Calculated properties

Calculations on the W_Ti defect (next to 4 C and 2 N) in Ti₅C₂N₃ in C2/m (1/15 substitution) with PET-OMat-S (machine-learned potential) yield a substitution energy of 2.15 eV.
With GGA-PBEsol, we obtain for the Ni_As defect in Ca₄BiAs in I4mm (1/5 substitution) a substitution energy of 3.79 eV.
With MACE-MPA-0 (machine-learned potential), we obtain for the C_N defect (site 1 of 3) in Sc₄AlInN₆ in C2 (1/24 substitution) a substitution energy of 2.99 eV.
With r2SCAN meta-GGA, we obtain for N substituting for O (site 1 of 2) in YScO3 in R32 (1 in 18) a substitution energy of 5.44 eV.
Calculations on the N_C defect in Nb₄C₂PS in P6̄m2 (+2.4% biaxial strain in the (0001) plane, 1/8 doping) with r2SCAN meta-GGA (remark: doubtful) yield a substitution energy of -0.31 eV.
Calculations on the As_Ge defect in Ru₄GeSi₃ in R3 (1/4 substitution) with SevenNet-0 (machine-learned potential) yield a substitution energy of 0.28 eV.
Calculations on the Nb_Ta defect in TaMoS₂Te₂ in P6̄m2 (1/4 substitution) with PBE+D3(BJ) yield a substitution energy of -0.37 eV.
With PET-OMat-S (machine-learned potential), we obtain for the Ga_Fe defect in Fe₂CoPd in P4/mmm (1/16 substitution) a substitution energy of -0.96 eV.
Calculations on the S_P defect in zinc-blende aluminium phosphide in F4̄3m (1/16 substitution) with PBE+D3 yield a substitution energy of 0.18 eV.
With PET-OMat-S (machine-learned potential), we obtain for the C_As defect (next to 1 Sn and 3 Zn) in ZnSnAs₂ (zinc tin arsenide) in R3m (1/14 substitution) a substitution energy of 2.86 eV.
With PET-OMat-S (machine-learned potential), we obtain for the Mo_Al defect in Al₃Ir in P6₃/mmc (1/36 substitution) a substitution energy of 0.22 eV.
Calculations on the Sb_Te defect (site 1 of 2) in In₃GaTe₂Se₂ in P3m1 (1/8 substitution) with r²SCAN+D3(BJ) yield a substitution energy of 1.48 eV.
Calculations on the Sb_Se defect (site 3 of 4) in TiSnSe₄ in P3m1 (1/16 substitution) with optB88-vdW (remark: doubtful) yield a substitution energy of 1.73 eV.
Calculations on the Ga_Ti defect in rutile titania in P4₂/mnm (1/8 substitution) with PET-OMat-S (machine-learned potential) yield a substitution energy of 5.44 eV.
Calculations on the Cl_O defect (next to 1 Ta) in Ba₂ScTaO₆ in P4/mmm (1/24 substitution) with MACE-MPA-0 (machine-learned potential) yield a substitution energy of 2.96 eV.
Calculations on the Pt_Ir defect (site 1 of 2) in HfTiIr₂Si₄ in Pm (1/8 substitution) with GGA-PBEsol yield a substitution energy of -0.09 eV.
With PET-OMat-S (machine-learned potential), we obtain for the Ti_Nb defect (site 4 of 6) in Nb₆AsP₅ in Cm (1/18 substitution) a substitution energy of -0.31 eV.
Calculations on the Co_Fe defect in FePd (iron palladium) in R3̄m (1/16 substitution) with GGA-PBE yield a substitution energy of 0.02 eV.
Calculations on the As_Sb defect in cubic antiperovskite Ca₃NSb (1/7 substitution) with DFT-LDA (remark: doubtful: it includes the strain energy of another functional's geometry) yield a substitution energy of 0.14 eV.
Calculations on the Fe_Ga defect in GaAs (gallium(III) arsenide) in P3m1 (1/18 substitution) with PET-OMat-S (machine-learned potential) yield a substitution energy of 1.73 eV.
With GGA-PBE, we obtain for the Sb_Ni defect (site 2 of 2) in Ni₂HfTiO₆ in R3 (1/8 substitution) a substitution energy of 0.64 eV.
With r²SCAN+D3(BJ), we obtain for the Bi_Sn defect (site 3 of 4) in Sn₄S₃Se₅ in P1 (1/8 substitution) a substitution energy of 1.20 eV.
With PET-OMat-S (machine-learned potential), we obtain for the Ni_Cu defect in CoCuAl₃ in P3m1 (1/6 substitution) a substitution energy of -0.77 eV.
With PET-MAD-S 1.6 (machine-learned potential), we obtain for the Nb_Ta defect in VTaC₂ in R3̄m (1/7 substitution) a substitution energy of 0.16 eV.
With GGA-PBE, we obtain for the Ge_Si defect (site 1 of 2) in HfZrSi₂O₈ in I4̄ (1/4 substitution) a substitution energy of 3.16 eV.
With PET-OMat-S (machine-learned potential), we obtain for Zn substituting for Ga (site 2 of 3) in GaAlAs2 in P3m1 (1 in 9) a substitution energy of 0.51 eV.
With GGA-PBEsol, we obtain for As substituting for Sb in famatinite Cu3SbS4 in I-42m (1 in 4) a substitution energy of 0.21 eV.
Calculations on F substituting for O in AlOCl in Pmmn (1 in 8) with DFT-LDA (remark: doubtful: it includes the strain energy of another functional's geometry) yield a substitution energy of 3.53 eV.
Calculations on the In_Sb defect in La₄Sb₃ in I4̄3d (1/12 substitution) with PET-MAD-S 1.6 (machine-learned potential) yield a substitution energy of 1.75 eV.
Calculations on the Mn_Fe defect in FeCo₃B₂ in Fmm2 (1/6 substitution) with SevenNet-0 (machine-learned potential) yield a substitution energy of -0.12 eV.
With GGA-PBEsol, we obtain for the B_C defect in Zr₂CSn MAX phase (1/8 substitution) (remark: doubtful: it includes the strain energy of another functional's geometry) a substitution energy of 0.85 eV.
With vdW-DF2, we obtain for Sc substituting for Ca in CaMgF4 in P4/mmm (1 in 4) (remark: doubtful: it includes the strain energy of another functional's geometry) a substitution energy of 2.02 eV.